First-principles data

With r²SCAN, we obtain for Hf$_3$Ni$_2$PdAl$_3$ in P$\bar{6}$2m, hexagonal a σ$_{abs}$/V for a small spherical nanoparticle in water at λ = 400–700 nm of 12 μm²/μm³ and a σ$_{abs}$/V for a small spherical nanoparticle in water at λ = 700–1350 nm of 4.0 μm²/μm³.
Calculations on Y$_2$MnF$_8$ in C2/m, monoclinic with r2SCAN+U shifted to the HSE06 gap yield an index of refraction at 40° to the a-axis for a wavelength of 589 nm of 1.56, a refractive index (589 nm, 20° from c) of 1.59 and a refractive index for 589 nm light polarised parallel to the b-axis of 1.60.
Calculations on ZnVO3F in P21/m with r²SCAN yield a magnitude of the V quadrupole coupling constant of 6.33 MHz, a highest V NQR frequency of 1.29 MHz, a V$_{zz}$ at the F nucleus of -7.48 ×10²¹ V/m² and an asymmetry parameter η of the F EFG tensor of 0.21.
Calculations on Ba$_2$V$_3$O$_9$ in P2$_1$, monoclinic with r2SCAN+U yield a band-gap shift per unit pressure of 15.3 meV/GPa, a computed hydrostatic deformation potential of the gap (dE_g/dlnV) of -0.75 eV, a computed change in the smallest direct energy gap per unit volumetric strain of -0.91 eV, a fractional change in magnetic moment per fractional change in volume of -0.07 and a bulk modulus B of 48.9 GPa.
With r²SCAN, we obtain for Mn3P in Cmcm a formation energy per atom of -0.41 eV atom⁻¹.
Calculations on Cs$_3$GdV$_2$O$_8$ in P$\bar{3}$m1, trigonal with r²SCAN yield a saturation magnetization of 0.30 T.
With r2SCAN+U, we obtain for BaNi(SeO$_3$)$_2$ in C2/c, monoclinic a conduction-band effective mass of 5.40 m_0.
With r²SCAN, we obtain for YMg3Cu in Cmmm an interband imaginary permittivity ε″ at 0.5 eV of 82, an interband imaginary permittivity ε″ at 0.75 eV of 51, an interband imaginary permittivity ε″ at 1 eV of 46, an interband imaginary permittivity ε″ at 1.25 eV of 42, an interband imaginary permittivity ε″ at 1.5 eV of 29 and an interband imaginary permittivity ε″ at 2 eV of 15.